Calculated properties

A pair made of a substitutional tantalum impurity at the hafnium site and a substitutional yttrium impurity at the hafnium site in ordered Hf₀.₅Zr₀.₅O₂ (#7) (polar orthorhombic phase, Hf and Zr in alternate (001) planes, charge +1, spin 1/2, about C1 symmetry, nucleus: Y with 7 O at 2.15 to 2.42 Å, part of the defect, 4.64 Å from the atom with the most spin) was studied in DD-PBE0 on HSE06 geometries (remark: a lower, rearranged state exists), where its integrated spin magnetization in the atom's Voronoi volume equals 0.004 electrons.
An In atom (bonded to 5 O; 2.62 Å from the defect) at interstitial H (charge -1; as a hydroxyl; nearest metals In at 2.6 Å, In at 2.7 Å, In at 3.2 Å, In at 3.2 Å and In at 3.4 Å) in amorphous In-Zn-O with In:Zn = 1:1 was studied in r²SCAN (remark: such values missed their lab check, which had only other elements; a learned potential made the glass; it may ionize in a larger cell; metals trap two of the electrons, and in HSE06 such forms are almost never as stable as charge +1), where its C_Q (e²qQ/h) of ¹¹⁵In equals -150 MHz and its ηQ equals 0.06.
Within HSE, Bi on Si's site in diamond cubic Si (Fd-3m) (charge 0, spin 1/2, about Td symmetry, nucleus: Si with 4 Si at 2.36 Å, 3.86 Å from the atom with the most spin, mean of 12 alike) (remark: the cell is far too small for this state; the isotropic part lacks core polarization) is found to have an isotropic hyperfine constant a(²⁹Si) of -0.26 MHz and a ²⁹Si anisotropic HFCC A_aniso (A∥ = A_iso + 2A_aniso) of -0.58 MHz.
A pair made of a substitutional niobium impurity at the hafnium site and an interstitial hydrogen atom in monoclinic HfO₂ (#14) (charge +1, spin 1/2, about C1 symmetry, nucleus: Hf with 7 O at 2.04 to 2.24 Å, 3.41 Å from the atom with the most spin) was studied in r2SCAN on HSE06 geometries (remark: hardly checked against measurements for such a metal; the isotropic part lacks core polarization), where its ¹⁷⁷Hf isotropic hyperfine parameter a_iso equals 8.14 MHz and its dipolar ¹⁷⁷Hf hyperfine coupling constant T (A∥ = a_iso + 2T) equals 0.19 MHz.
the reaction 22/7 Mo5Si3(s) + Mo(C6H6)2(g) → 33/7 MoSi2(s) + 12 MoC(s) + 6 H2(g) was studied in optB88-vdW//rev-vdW-DF2 (remark: this method missed its lab check, putting depositions too far uphill), where its ΔEel for the reaction equals -3.65 eV, its free energy change of the reaction at 200 °C, 1 bar of each gas equals -7.32 eV, its free energy change of the reaction at 300 °C, 1 bar of each gas equals -7.76 eV and its free energy change of the reaction at 400 °C, 1 bar of each gas equals -8.23 eV.
Within RPBE on r2SCAN geometries, zinc diffusion by exchange with a vacancy in Al3 Ru2 (#139) (on Al's site, paired with a vacancy of Al) (remark: not checked against measurements) is found to have an impurity–vacancy binding energy (positive if attractive) of 0.02 eV.
A substitutional nickel impurity at the germanium site in argutite (GeO₂) (net spin 1 μB at charge -1 and 2 μB at charge -2) was studied in HSE (remark: such values missed their lab check), where its full width at half maximum of the emission band at 0 K for hole capture at charge -2 equals 0.63 eV.
the reaction CH3CHCHC(CH3)O* → CH3CCHC(CH3)O* + H* on Al/Cu-terminated η2-CuAl(001) (axes b < c < a) was studied in r2SCAN+rVV10//rev-vdW-DF2 (remark: the same calculation in rev-vdW-DF2 missed its lab check), where its activation energy (Ea) relative to the adsorbed reactant state equals 1.59 eV and its apparent activation energy relative to the gas-phase reactant equals -1.40 eV.
Within G0W0@ωB97X-D3(BJ)//ωB97X-D3(BJ), gaseous GaBr2I (name: dibromoiodogallium) (remark: not checked against measurements) is found to have an ionisation energy of occupied level 2, counted from the highest, degenerate levels grouped of 11.1 eV, an ionisation energy of occupied level 3, counted from the highest, degenerate levels grouped of 11.8 eV, an ionisation energy of occupied level 4, counted from the highest, degenerate levels grouped of 12.4 eV, an ionisation energy of occupied level 5, counted from the highest, degenerate levels grouped of 12.7 eV, an ionisation energy of occupied level 6, counted from the highest, degenerate levels grouped of 15.4 eV and an ionisation energy of occupied level 7, counted from the highest, degenerate levels grouped of 21.7 eV.
Within PBEsol on HSE06 geometries, a substitutional sulfur impurity at the oxygen site in beta-Ga₂O₃ (charge +1, spin 1/2, on the O site with 3 Ga at a mean 1.91 Å, about C1 symmetry, nucleus: Ga with 3 O at 1.80 to 1.83 Å and 1 S at 2.22 Å, 2.22 Å from the atom with the most spin) (remark: this charge is never the stable one; the isotropic part lacks core polarization) is found to have a Fermi contact term for ⁶⁹Ga of -34.2 MHz and a ⁶⁹Ga anisotropic hyperfine parameter b (A∥ = a + 2b) of -1.07 MHz.
polar Pca2₁ Hf₀.₅Zr₀.₅O₂ containing Sr on 3.12% of cation sites together with compensating O-site vacancies on 1.56% of O sites (clamped to the polar phase's (001) plane at -3% biaxial strain, in its own lowest orientation, one quasi-random Zr16Hf15SrO63 cell) was studied in r²SCAN (remark: not checked against measurements), where its calculated band gap Eg (counting any defect levels) equals 4.2 eV.
Within harmonic transition-state theory on optB88-vdW//rev-vdW-DF2, the reaction Ru(EtCp)(dmpd)* + O* → Ru(CH3C(CH2)CHC(CH2)CH2)(EtCp)* + OH* on Ru(10-15) (dmpd: 2,4-dimethylpentadienyl) (remark: the same calculation in rev-vdW-DF2 missed its lab check on barriers; the barrier may be far too high, as the path may not begin at the reactant's lowest pose) is found to have a log₁₀(k1/s⁻¹), forward step, per site with θ = 1 for each adsorbed reactant, T = 200 °C of -7.5, a log₁₀(k1/s⁻¹), forward step, per site with θ = 1 for each adsorbed reactant, T = 300 °C of -4.2 and a log₁₀(k1/s⁻¹), forward step, per site with θ = 1 for each adsorbed reactant, T = 400 °C of -1.8.